Computed values

When an H atom (of a hydroxyl; nearest O at 1.013 and 1.61 Å; its O has Ga at 1.88 Å (which has 3 O), Ga at 1.90 Å (4 O)) at an O vacancy holding two H (charge +2; as one H on metal and a hydroxyl; the missing O was bonded to 1 In and 2 Ga; nearest metals Ga at 1.8 Å, Ga at 1.9 Å, In at 2.5 Å, Ga at 3.2 Å and Ga at 3.6 Å) in amorphous ternary oxide containing indium and gallium in a mole ratio of 1 to 5 is calculated with HSE06 on r2SCAN geometries (remark: such values missed their lab check, which had only other elements; a learned potential made the glass), the ²H quadrupolar coupling constant (C_Q) is 0.166 MHz and the EFG tensor asymmetry is 0.16.